DFT results

Compound, Case, Theory, Remark, "lg(r_net / s⁻¹) per site, competing pathways excluded, T = 150 °C", "lg(r_net / s⁻¹) per site, competing pathways excluded, T = 250 °C", "lg(r_net / s⁻¹) per site, competing pathways excluded, T = 350 °C"
amorphous SiO2 with 4.1 OH per nm², "reaction [C11H19O2]* + Ru(EtCp)2 → EtCp* + [C11H19O2]Ru(EtCp) (Ru(EtCp)2 = bis(ethylcyclopentadienyl)ruthenium) at a full inhibitor layer of 2,2,6,6-tetramethyl-3,5-heptanedione (enol) (bound by Hthd + OH* → C11H19O2* + H2O; 1.4 per nm²), 1.45 nm² cell, gas at 10 Pa", transition-state theory on r2SCAN+rVV10, "not checked against measurements; a structure isn't fully relaxed; from a constrained structure, not a true saddle; one patch of a glass that a learned potential made; the final products' energy is unknown; the reference layer relaxed to a lower form; the slab has a lower form; with estimated vibrations", -92.6, -75.5, -63.9